Computed values

Zn2CdO3 [#71] / GGA-PBEsol / formation energy per atom: -0.74 eV atom⁻¹
CaNiGe [#129] / HSE06 (remark: doubtful: it includes the strain energy of another functional's geometry) / formation energy per atom: -0.52 eV atom⁻¹